compound	space group	case	method	remark	calculated minimum direct energy gap [eV]
Zn<sub>3</sub>SeTe<sub>2</sub>	#9	-	HSE03	-	1.971
KGaBr<sub>6</sub>	#1	-	HSE06@PBE	-	3.410
SnPt2S3Se3	P3m1	-2.4% biaxial strain in the (0001) plane, other dimensions held	r2SCAN+D3(BJ)-ATM	-	1.185
SnGe<sub>5</sub>SeTe<sub>5</sub>	#8	ε_[001] = -3%, uniaxial	LDA	doubtful: the gap is so narrow that the bands may be crossed or inverted	0.380